Simulation summary

formula	symmetry	theory	result
FrMnSe2	C2/c	r2SCAN+rVV10	valence-band separation E<sub>v1</sub> − E<sub>v2</sub> within the VBM spin channel 0.02 eV
URb2Cl5	Pnma, no. 62	r2SCAN+U	valence-band separation E<sub>v1</sub> − E<sub>v2</sub> within the VBM spin channel 0.00 eV; energy separation between the spin-up and spin-down valence-band maxima 2.98 eV
potassium copper plutonium selenide (KCuPuSe<sub>3</sub>)	Cmcm	r2SCAN+rVV10	valence-band separation E<sub>v1</sub> − E<sub>v2</sub> within the VBM spin channel 0.15 eV
Ca2MnO3	I4/mmm	r2SCAN+U	valence-band separation E<sub>v1</sub> − E<sub>v2</sub> within the VBM spin channel 0.27 eV
lutetium copper oxide (Lu<sub>2</sub>CuO<sub>4</sub>)	I4/mmm	r2SCAN	valence-band separation E<sub>v1</sub> − E<sub>v2</sub> within the VBM spin channel 0.71 eV
Cs4PaU3S12	Im-3m	r2SCAN+rVV10	valence-band separation E<sub>v1</sub> − E<sub>v2</sub> within the VBM spin channel 0.00 eV
thallium iron gold chloride (TlFe<sub>2</sub>AuCl<sub>8</sub>)	P-1	r2SCAN+U+rVV10	valence-band separation E<sub>v1</sub> − E<sub>v2</sub> within the VBM spin channel 0.01 eV
Sr4Bi4Mn2Nb4O23	C2/m	r2SCAN+U	valence-band separation E<sub>v1</sub> − E<sub>v2</sub> within the VBM spin channel 0.65 eV
strontium manganese tantalum oxide (SrMnTaO<sub>5</sub>)	C2/c	r2SCAN+U	valence-band separation E<sub>v1</sub> − E<sub>v2</sub> within the VBM spin channel 0.11 eV
TlCm<sub>3</sub>O<sub>6</sub>	Cmc2<sub>1</sub>	r2SCAN	valence-band separation E<sub>v1</sub> − E<sub>v2</sub> within the VBM spin channel 0.06 eV
Cd4MnSe5	I-4	r2SCAN+rVV10	valence-band separation E<sub>v1</sub> − E<sub>v2</sub> within the VBM spin channel 0.00 eV
magnesium iron aluminum oxide (MgFeAlO<sub>4</sub>)	Imma	r2SCAN+U	valence-band separation E<sub>v1</sub> − E<sub>v2</sub> within the VBM spin channel 0.01 eV
sodium americium oxide (Na<sub>6</sub>AmO<sub>6</sub>)	R-3	r2SCAN	valence-band separation E<sub>v1</sub> − E<sub>v2</sub> within the VBM spin channel 0.00 eV
strontium manganese platinum oxide (SrMnPtO<sub>6</sub>)	P312	r2SCAN	valence-band separation E<sub>v1</sub> − E<sub>v2</sub> within the VBM spin channel 0.13 eV
TcAg<sub>2</sub>Cl<sub>4</sub>F<sub>2</sub>	C2/m	r2SCAN+rVV10	valence-band separation E<sub>v1</sub> − E<sub>v2</sub> within the VBM spin channel 0.03 eV
sodium neptunium fluoride (Na<sub>3</sub>NpF<sub>7</sub>)	Cm	r2SCAN	valence-band separation E<sub>v1</sub> − E<sub>v2</sub> within the VBM spin channel 0.03 eV; energy separation between the spin-up and spin-down valence-band maxima 2.92 eV
AgPbC<sub>2</sub>O<sub>6</sub>	C2/c	r2SCAN	valence-band separation E<sub>v1</sub> − E<sub>v2</sub> within the VBM spin channel 0.00 eV
cesium barium plutonium oxide (Cs<sub>3</sub>Ba<sub>2</sub>PuO<sub>6</sub>)	C2/m	r2SCAN	valence-band separation E<sub>v1</sub> − E<sub>v2</sub> within the VBM spin channel 0.01 eV
Sr2PdNpO6	C2/m	r2SCAN	valence-band separation E<sub>v1</sub> − E<sub>v2</sub> within the VBM spin channel 0.09 eV
rubidium silver copper fluoride (Rb<sub>4</sub>AgCu<sub>3</sub>F<sub>12</sub>)	I4/mmm	r2SCAN	valence-band separation E<sub>v1</sub> − E<sub>v2</sub> within the VBM spin channel 0.09 eV
PaIn<sub>2</sub>I<sub>4</sub>Cl<sub>2</sub>	C2/m	r2SCAN+rVV10	valence-band separation E<sub>v1</sub> − E<sub>v2</sub> within the VBM spin channel 1.38 eV; energy separation between the spin-up and spin-down valence-band maxima 1.41 eV
K3Mg2US6	C2/m	r2SCAN	valence-band separation E<sub>v1</sub> − E<sub>v2</sub> within the VBM spin channel 0.53 eV; energy separation between the spin-up and spin-down valence-band maxima 0.58 eV
iron titanium fluoride (FeTiF<sub>6</sub>)	P-1	r2SCAN+U	valence-band separation E<sub>v1</sub> − E<sub>v2</sub> within the VBM spin channel 2.07 eV
radium manganese oxide (RaMnO<sub>3</sub>)	P6<sub>3</sub>/mmc	r2SCAN+U	valence-band separation E<sub>v1</sub> − E<sub>v2</sub> within the VBM spin channel 0.00 eV